crystal & case & method & remark & ionization rate constant Kiz for Maxwellian electrons at Te = 2 eV [m³/s] & ionization rate constant Kiz for Maxwellian electrons at Te = 3 eV [m³/s] & ionization rate constant Kiz for Maxwellian electrons at Te = 5 eV [m³/s] & ionization rate constant Kiz for Maxwellian electrons at Te = 10 eV [m³/s] \\
\hline
gaseous AsMe2(SiMe3) & name: dimethyl(trimethylsilyl)arsine & binary-encounter-Bethe (BEB) theory on G0W0 levels//ωB97X-D3(BJ) & not checked against measurements & 9.7e-16 & 6.7e-15 & 3.9e-14 & 1.9e-13 \\
gaseous Rh(CO) & name: carbonylrhodium & binary-encounter-Bethe (BEB) theory on G0W0 levels//ωB97X-D3(BJ) & not checked against measurements & 7.4e-16 & 4.3e-15 & 2.1e-14 & 8.5e-14 \\
gaseous Rh(O2CH)3 & name: tris(formato)rhodium & binary-encounter-Bethe (BEB) theory on G0W0 levels//ωB97X-D3(BJ) & not checked against measurements & 3e-16 & 2.8e-15 & 2.1e-14 & 1.2e-13 \\
gaseous Zn(OH)(dmap) & name: (1-dimethylamino-2-propoxo)(hydroxo)zinc & binary-encounter-Bethe (BEB) theory on G0W0 levels//ωB97X-D3(BJ) & not checked against measurements & 4.6e-16 & 3.8e-15 & 2.6e-14 & 1.4e-13 \\
gaseous BCl(OEt) & name: chloro(ethoxo)boron & binary-encounter-Bethe (BEB) theory on G0W0 levels//ωB97X-D3(BJ) & not checked against measurements & 2.8e-16 & 2.2e-15 & 1.5e-14 & 8.1e-14 \\
gaseous RuI2 & name: ruthenium diiodide & binary-encounter-Bethe (BEB) theory on G0W0 levels//ωB97X-D3(BJ) & not checked against measurements & 9.6e-16 & 6.7e-15 & 3.6e-14 & 1.5e-13 \\
gaseous Cu(NMe2)2 & name: bis(dimethylamido)copper & binary-encounter-Bethe (BEB) theory on G0W0 levels//ωB97X-D3(BJ) & not checked against measurements & 1e-15 & 6e-15 & 3.2e-14 & 1.5e-13 \\
gaseous HfCl3(OCH2CF3) & name: trichloro(2,2,2-trifluoroethoxo)hafnium & binary-encounter-Bethe (BEB) theory on G0W0 levels//ωB97X-D3(BJ) & not checked against measurements & 2.5e-16 & 2.8e-15 & 2.2e-14 & 1.3e-13 \\